First-principles data

[SevenNet-0+D3(BJ) (machine-learned potential)] InGaP2 (P1), Fe substituting for Ga (site 1 of 2), 1 in 8: substitution energy = 0.68 eV